Calculated properties

| Formula | System | Method | Remark | Energy of the activated complex relative to the reactant in the gas phase [eV] |
|---|---|---|---|---|
| reaction Rh(C2H4)2(Cp)* → Rh(C2H4)(Cp)* + C2H4* on Rh(111) precovered with 10.2 O per nm² | in-plane cell area 1.57 nm² | optB88-vdW//rev-vdW-DF2 | the same calculation in rev-vdW-DF2 missed its lab check on clean surfaces' barriers; any barrier to entering the layer is left out | -1.06 |
| the reaction HCOOH* → HCOO* + H* on Mo(110) precovered with 2.7 CH2CHCH2 per nm² | 1.12 nm² cell | r2SCAN+rVV10//rev-vdW-DF2 | the same calculation in rev-vdW-DF2 missed its lab check on clean surfaces' barriers; the barrier may be too high, as the path starts above the reactants' lowest state; any barrier to entering the layer is left out | -0.90 |
| reaction Ru(EtCp)2* → Ru(cyclo[C(CHCH3)CHCHCHCH])(EtCp)* + H* on Ru(0001) precovered with 10.1 H per nm² | in-plane cell area 1.59 nm² | r2SCAN+rVV10//rev-vdW-DF2 | the same calculation in rev-vdW-DF2 missed its lab check on clean surfaces' barriers; the search may have missed a lower arrangement of the layer; any barrier to entering the layer is left out | -1.14 |
| dissociation of adsorbed CH3CH2CH3 into adsorbed CH3CH2CH2 and H on Ir(211) | - | RPBE//rev-vdW-DF2 | - | 0.63 |